Formula	Symmetry	Case	Functional	Remark	Result
orthorhombic Co1 Fe1 Ni1 O4	Imma	neutral Va_O (next to 2 Co, 1 Fe and 1 Ni), 28-atom cell	GGA-PBEsol	doubtful	density of states within about 0.4 eV of the Fermi level 0.440 states/eV per atom; spin polarisation near the Fermi level -43.57 %; net spin moment of the cell 12 μB; largest spin moment on one atom 3.280 μB
Ti3WAl2C2	P3m1	Mo substituting for Ti (site 2 of 3), 1 in 12	optB86b-vdW	-	density of states within about 0.4 eV of the Fermi level 0.435 states/eV per atom
tetragonal Ag9 Al2 Zn1	P4/mmm	Pt_Ag (site 3 of 4), 1 in 18	HSE06 hybrid DFT	-	density of states within about 0.4 eV of the Fermi level 0.260 states/eV per atom
Hf3Ti2VN6	P3m1	Ru substituting for V, 1 in 4	GGA-PBEsol	-	density of states within about 0.4 eV of the Fermi level 0.400 states/eV per atom; spin polarisation near the Fermi level 4.44 %; net spin moment of the cell 1.595 μB; largest spin moment on one atom 0.396 μB
tetragonal Al1 Ru5 Ti4	P4/mmm	-	OFR2	-	density of states within about 0.4 eV of the Fermi level 0.298 states/eV per atom
hexagonal S3 Sb1 Sc4	P6_3/mmc	neutral Sc_Sb, 48-atom cell	r2SCAN+D3(BJ)-ATM	-	density of states within about 0.4 eV of the Fermi level 0.504 states/eV per atom
monoclinic Fe3 Ni4 Pd1 Pt4	Pm	neutral Pt_Ni (next to 4 Fe, 2 Ni, 2 Pd and 4 Pt), 24-atom cell	HSE06 hybrid DFT	-	density of states within about 0.4 eV of the Fermi level 0.285 states/eV per atom; spin polarisation near the Fermi level -27.61 %; net spin moment of the cell 31.93 μB; largest spin moment on one atom 3.700 μB
orthorhombic Ge1 Nb8	Fmmm	neutral Va_Nb (next to 1 Ge and 13 Nb), 36-atom cell	r2SCAN meta-GGA	-	density of states within about 0.4 eV of the Fermi level 0.959 states/eV per atom
hexagonal In2 Rh3 Y3	P6_3/mcm	neutral In_Rh, 32-atom cell	HSE06 hybrid DFT	-	density of states within about 0.4 eV of the Fermi level 0.506 states/eV per atom
tetragonal As2 Ni4 Sc1	P4_2/mnm	Zr_Sc, 1 in 4	GGA-PBEsol	-	density of states within about 0.4 eV of the Fermi level 0.719 states/eV per atom
tetragonal Ba2 Ga4 Sn1 Zn3	P-4m2	neutral Va_Ga (site 1 of 3), 30-atom cell	optB88-vdW	-	density of states within about 0.4 eV of the Fermi level 0.368 states/eV per atom
orthorhombic C4 Hf1 Nb1 Ta2	Pmm2	neutral Va_Hf, 32-atom cell	r2SCAN meta-GGA	-	density of states within about 0.4 eV of the Fermi level 0.264 states/eV per atom